First-principles data

Task: estimate the r2SCAN+rVV10 result for the reaction O-Ta(NMe2)4* + H2S → O-Ta(NMe2)3(SH)* + HNMe2 (co-reactant's ligand exchange; following O-H* + Ta(NMe2)5 → O-Ta(NMe2)4* + HNMe2; the grafted Ta is bonded to one O of the surface) on OH-terminated α-cristobalite SiO$_2$(101) with 4.9 OH nm⁻² as single silanols (1.63 nm² supercell).
Answer: slab HOMO energy vs. vacuum after reaction (any gas-phase product removed) -5.44 eV, lowest unoccupied orbital energy of the slab on the vacuum scale after the step, once any gaseous product has left -1.71 eV and Δμ$_⊥$ per cell after the step vs. the surface before it (positive outward, any gas product removed) 0.29 e Å

Q: What does hybrid DFT (HSE06) give for the Cu$_{\mathrm{i}}$–Ba$_{\mathrm{Hf}}$ complex in monoclinic HfO$_2$ in P2$_1$/c (charge 0, spin 1/2, about C1 symmetry, nucleus: O with 1 Cu at 1.91 Å, 2 Hf at 2.11 to 2.13 Å and 1 Ba at 2.55 Å, 1.91 Å from the atom with the most spin)?
A: The l = 1 component of the spin population in the atom's PAW sphere is 0.078 electrons.